Simulation summary

When HCOOH* → CHOH* + O* on Ru(0001) precovered with 4.9 C2H5/nm² (1.02 nm² surface supercell) is calculated with harmonic transition-state theory on optB88-vdW//rev-vdW-DF2 (remark: the same calculation in rev-vdW-DF2 missed its lab check on clean surfaces' barriers; the layer rearranges into a higher form than its reference, and a lower one may exist; an adsorbed state may be short-lived; the layer has a lower arrangement that the search missed; the barrier may be too high, as the path starts above the reactants' lowest state; the search may have missed a lower arrangement of the layer), the log10 of the reverse reaction rate per site in s⁻¹ at unit coverages and 300 °C is -1.2.
When HCOOH* → CHOH* + O* on Mo(321) precovered with 3.6 N(CH3)2/nm² (1.11 nm² surface supercell) is calculated with harmonic transition-state theory on rev-vdW-DF2 (remark: this method missed its lab check on clean surfaces' barriers; an adsorbed state may be short-lived), the log10 of the reverse reaction rate per site in s⁻¹ at unit coverages and 300 °C is -0.1.
When the SiH3SiH2SiH2* → SiH3SiH2* + SiH2* step on the Ni/Si-terminated NiSi(010) slab (bulk axes ordered b < a < c) is calculated with harmonic transition-state theory on optB88-vdW//rev-vdW-DF2 (remark: the same calculation in rev-vdW-DF2 missed its lab check on barriers; the barrier may be far too high, as the path may not begin at the reactant's lowest pose), the log10 of the reverse reaction rate per site in s⁻¹ at unit coverages and 300 °C is 1.9.
We ran harmonic transition-state theory on rev-vdW-DF2 on the reaction Si2H6* → 2 SiH3* on Ni-terminated δ-Ni2Si(100) (axes b < a < c) precovered with 5.7 CO per nm² (1.05 nm² surface supercell) (remark: this method missed its lab check on clean surfaces' barriers; the layer rearranges into a higher form than its reference, and a lower one may exist) and found that its log10 of the reverse reaction rate per site in s⁻¹ at unit coverages and 300 °C is 2.3 and its log10(reaction probability per collision from the gas) at 300 °C, site blocking by the layer ignored is 0.0.